Computed values

Calculations on BiIrO4 (C2/c) with DFT-r2SCAN yield an rms atomic displacement of bismuth per Cartesian direction at 0 K of 0.032 Å, an rms atomic displacement of iridium per Cartesian direction at 0 K of 0.025 Å and an rms atomic displacement of oxygen per Cartesian direction at 0 K of 0.056 Å.